Simulation summary

With LAK on r²SCAN geometries, we obtain for a Ga atom (bonded to 4 O; to 5 O without the defect; 2.41 Å from the defect) at an O vacancy (charge 0; the missing O was bonded to 1 In and 3 Ga; nearest metals Ga at 1.5 Å, Ga at 2.0 Å, Ga at 2.4 Å, In at 2.5 Å and Ga at 3.2 Å) in amorphous phase of In-Ga-Zn-O with 1:4:1 cation stoichiometry (remark: such values missed their lab check; a learned potential made the glass) a C_Q(⁷¹Ga) of 18.7 MHz.

With HSE06 on r²SCAN geometries, we obtain for a Ga atom (bonded to 5 O; 3.34 Å from the defect) at an O vacancy holding one H (charge +1; as H on metal; the missing O was bonded to 3 Ga; nearest metals Ga at 1.6 Å, Ga at 2.0 Å, Ga at 3.0 Å, Ga at 3.1 Å and Zn at 3.3 Å) in gallium zinc oxide (amorphous, 5 Ga per 1 Zn) (remark: such values missed their lab check; a learned potential made the glass; includes a lasting rearrangement of the glass) a C_Q(⁷¹Ga) of -18.1 MHz.